Simulation summary

We ran hybrid DFT (HSE06) on KTlSbF5 (Cmcm) and found that its calculated bandgap is 5.02 eV. We ran DFT (r2SCAN) on La5PTe4 (I4/mmm) (face: (0 0 1)) and found that its mean specific surface energy of the Wulff polyhedron is 0.40 J/m², its relative area of the most exposed facet family in the Wulff construction is 59 %, its equilibrium morphology flatness is 1.41, its degree of elongation of the equilibrium particle shape is 1, its sphericity of the Wulff shape is 0.80 and its ΔE$_f$ (5 nm particle) is -1.710 eV per atom. We ran r²SCAN+rVV10 on a (110)-oriented Hg$_4$Te$_3$Se surface (Pmn2$_1$) and found that its E$_{vac}$ − E$_{VBM}$ is 5.26 eV. In the lab, CrB2 (P6/mmm) shows a work function of 3.18 eV. We ran DFT (r2SCAN) on a (10$\bar{1}$1)-oriented AlB2-type CrB$_2$ surface (P6/mmm) (spin polarisation off) and found that its electron work function is 5.10 eV. When the (110) surface of NiRuCuSi (F-43m) is calculated with DFT (r2SCAN) (remark: on (110), next to Cu and Ru), the r2SCAN E$_{act}$ for surface dissociation of H$_2$O (gas-phase initial state) is 0.29 eV, the DFT-r2SCAN reaction barrier for H$_2$O dissociation from the adsorbed molecular precursor is 0.79 eV and the DFT-r2SCAN transition-state energy for bond cleavage in H$_2$O is 0.288 eV. We ran r²SCAN+rVV10 on Ca$_4$As$_2$Te (I$\bar{4}$2d) (remark: no self-trapped carrier was found) and found that its energy gain upon hole self-trapping is 0.00 eV. We ran DFT (r2SCAN) on Y16Bi15MnO48 (P1) (remark: with spin-orbit coupling) and found that its ΔE vs. competing phases is 96 meV/atom. When Sc$_4$NiTe (Pnma) is calculated with DFT (r2SCAN), the degree of elongation of the equilibrium particle shape is 1.18, the equilibrium morphology flatness is 1.047, the relative area of the most exposed facet family in the Wulff construction is 32 %, the mean specific surface energy of the Wulff polyhedron is 1.05 J/m², the ΔE$_f$ (5 nm particle) is -0.452 eV per atom and the sphericity of the Wulff shape is 0.94. We ran DFT (r2SCAN) on ScRu$_4$Sn$_3$ (I4/mmm) and found that its G is 103 GPa and its E is 263 GPa. We ran DFT (r2SCAN) on La$_{11}$Ni$_4$In$_9$ (Cmmm) and found that its net magnetization is 0.00 μ_B/atom. We ran r²SCAN+U on K$_2$MoF$_5$ (C2/c) and found that its G is 14 GPa and its E is 38 GPa. We ran r²SCAN+rVV10 on Mg$_2$Al$_2$O$_5$ (Ima2) and found that its mean atomic volume is 9.6 Å³/atom. When AgZn2InTe4 (I-4) is calculated with r²SCAN+rVV10 (remark: no self-trapped carrier was found), the energy gain upon hole self-trapping is 0.00 eV. We ran DFT (r2SCAN) on a (107)-oriented Fe$_5$Ni$_2$ surface (I4/mmm) and found that its specific surface energy is 2.40 J/m². We ran DFT (r2SCAN) on Mn$_3$Al$_2$Ge (P4/mmm) and found that its surface energy of the most stable facet and termination is 0.85 J/m² and its work function Φ for the most stable facet and termination is 5.14 eV. We ran DFT (r2SCAN) on Fe$_8$Ga (R$\bar{3}$) and found that its mean specific surface energy of the Wulff polyhedron is 2.377 J/m², its equilibrium morphology flatness is 1, its degree of elongation of the equilibrium particle shape is 1.01, its sphericity of the Wulff shape is 0.97 and its ΔE$_f$ (5 nm particle) is 0.155 eV per atom.